DFT results

silicon-I, scandium at an interstitial site (Scᵢ), charge 0, spin 3/2, about Td symmetry, nucleus: Si with 4 Si at 2.35 to 2.36 Å, 5.96 Å from the atom with the most spin, mean of 12 alike | hybrid DFT (HSE06) (remark: the ground state is unsure; sensitive to the k-mesh; the isotropic part lacks core polarization) | ²⁹Si isotropic hyperfine coupling constant -5.65 MHz | axial spin-dipolar term b of the ²⁹Si A-tensor (A∥ = a_iso + 2b) -0.17 MHz